Computed values

InGaZnO₄ in the amorphous state, O atom (bonded to 3 In and 1 Zn; 4.00 Å from the defect) at an O vacancy holding one H (charge -1; as H on metal; the missing O was bonded to 1 In, 1 Ga and 1 Zn; nearest metals Ga at 1.4 Å, In at 1.7 Å, Zn at 2.2 Å, Zn at 3.3 Å and In at 3.5 Å); HSE06 on r²SCAN geometries (remark: such values missed their lab check; a learned potential made the glass; metals trap two of the electrons, and in HSE06 such forms are almost never as stable as charge +1); ¹⁷O NMR quadrupolar coupling parameter C_Q 2.52 MHz